At the r2SCAN+rVV10 with HSE06 band edges level, ScAlN2 (010) [wurtzite (10-10)] with a RuSi (110) overlayer shows a valence offset (film less substrate) of 2.36 eV and a conduction offset (film less substrate) of -1.15 eV.
According to r2SCAN+rVV10 with HSE06 band edges, I4/mmm La2O2Te(103) on I4/mcm CsN3(112) has a valence offset (film less substrate) of 2.58 eV and a conduction offset (film less substrate) of -0.21 eV.
According to r2SCAN+rVV10 with HSE06 band edges, PbS (100) with an Ag3AsS3 (11-20) overlayer has a valence offset (film less substrate) of -0.45 eV.
At the r2SCAN+rVV10 with HSE06 band edges level, FeP2 (001) with a MnTiO3 (01-12) overlayer shows a valence offset (film less substrate) of -1.29 eV and a conduction offset (film less substrate) of 0.45 eV.
According to r2SCAN+rVV10 with HSE06 band edges, NaN3 (01-12) with a SiO2 (001) (P4_12_12) overlayer has a valence offset (film less substrate) of -2.18 eV and a conduction offset (film less substrate) of 0.14 eV.
According to r2SCAN+rVV10 with HSE06 band edges, cubic CdS (111)A with an Ag2BaSnSe4 (010) overlayer has a valence offset (film less substrate) of 1.64 eV and a conduction offset (film less substrate) of 0.41 eV.
According to r2SCAN+rVV10 with HSE06 band edges, InSb (110) with an orthorhombic perovskite BaTiO3 (010) overlayer has a valence offset (film less substrate) of -3.10 eV and a conduction offset (film less substrate) of 0.33 eV.
At the r2SCAN+rVV10 with HSE06 band edges level, rhombohedral Al2O3 (01-12) with a KrF2 (101) overlayer shows a valence offset (film less substrate) of -0.72 eV and a conduction offset (film less substrate) of -4.27 eV.
At the r2SCAN+rVV10 with HSE06 band edges level, hexagonal MoS2 (0001) with a SrCN2 (01-12) overlayer shows a valence offset (film less substrate) of 0.17 eV and a conduction offset (film less substrate) of 3.13 eV.
According to HSE06, InGaP2 (112) [zincblende (110)] with a CdSiAs2 (110) overlayer, coincidence cell 3 (remark: not checked against measurements) has a valence offset (film less substrate) of 0.20 eV and a conduction offset (film less substrate) of -0.13 eV.
According to r2SCAN+rVV10, I-42d CuGaTe2(110) on P-4m2 InGaAs2(100) [zincblende (110)] (remark: not checked against measurements) has a valence offset (film less substrate) of 0.39 eV and a conduction offset (film less substrate) of 0.76 eV.
At the r2SCAN+rVV10 with HSE06 band edges level, Cmcm Gd3NbO7(111) on Ibam SiS2(110) (remark: 4f levels left out) shows a valence offset (film less substrate) of 0.26 eV and a conduction offset (film less substrate) of 0.65 eV.
According to r2SCAN+rVV10, InGaP2 (001) [zincblende (100)] with a ZnSnP2 (100) overlayer, coincidence cell 2 (remark: not checked against measurements) has a valence offset (film less substrate) of 0.09 eV and a conduction offset (film less substrate) of 0.00 eV.
According to r2SCAN+rVV10 with HSE06 band edges, AlInN2 (100) [wurtzite (11-20)] with a Ba2OTe (001) overlayer has a valence offset (film less substrate) of 0.26 eV and a conduction offset (film less substrate) of 0.16 eV.
At the r2SCAN+rVV10 level, F-43m InAs(110) on P-4m2 InGaAs2(112) [zincblende (110)], fit 2 (remark: not checked against measurements) shows a valence offset (film less substrate) of -0.06 eV and a conduction offset (film less substrate) of -0.26 eV.
At the r2SCAN+rVV10 with dielectric-dependent hybrid r2SCAN band edges level, GaSb (100) with an InGaSb2 (001) [zincblende (100)] overlayer, coincidence cell 2 (remark: not checked against measurements) shows a valence offset (film less substrate) of 0.10 eV and a conduction offset (film less substrate) of -0.42 eV.
According to r2SCAN+rVV10 with dielectric-dependent hybrid r2SCAN band edges, CuInS2 (110) with a ZnSnP2 (110) overlayer (remark: not checked against measurements) has a valence offset (film less substrate) of 0.11 eV and a conduction offset (film less substrate) of 0.73 eV.
According to r2SCAN+rVV10 with HSE06 band edges, Pm-3m Mg3NF3(100) on P63/mmc MoTe2(0001) has a valence offset (film less substrate) of -1.20 eV and a conduction offset (film less substrate) of 3.07 eV.
At the r2SCAN+rVV10 with HSE06 band edges level, Cmcm Sr2Ta2O7(010) on P4mm BaTiO3(110) shows a valence offset (film less substrate) of -0.97 eV and a conduction offset (film less substrate) of 0.10 eV.
According to r2SCAN+rVV10 with HSE06 band edges, ScAlN2 (010) [wurtzite (10-10)] with a cubic GaN (100) overlayer has a valence offset (film less substrate) of 0.75 eV and a conduction offset (film less substrate) of -0.45 eV.
According to r2SCAN+rVV10 with HSE06 band edges, MgO2H2 (0001) with a GeSb2Te4 (0001) overlayer has a valence offset (film less substrate) of 1.26 eV.
At the r2SCAN+rVV10 with HSE06 band edges level, ZnSiO3 (100) with a TaBO4 (110) overlayer shows a valence offset (film less substrate) of -0.91 eV and a conduction offset (film less substrate) of -1.17 eV.
According to r2SCAN+rVV10 with HSE06 band edges, cubic LaAlO3 (110) with an YNiBi (110) overlayer has a valence offset (film less substrate) of 4.04 eV and a conduction offset (film less substrate) of -0.61 eV.
At the r2SCAN+rVV10 level, I-42d AgAlTe2(110) on I-42d CuInTe2(110), fit 3 (remark: this method missed its lab check) shows a valence offset (film less substrate) of -0.55 eV and a conduction offset (film less substrate) of 0.74 eV.